Computed values

Formula & Space group & Theory & Result \\
\hline
Tl2(IO3)I & P-1 & r2SCAN+rVV10 & mass per unit volume 7.18 g/cm³; formation energy with respect to competing phases 31 meV per atom; E$_{coh}$ 2.92 eV per atom \\
CaMg$_2$P$_2$ & P$\bar{3}$m1, trigonal & HSE06 & formation energy -1.08 eV per atom \\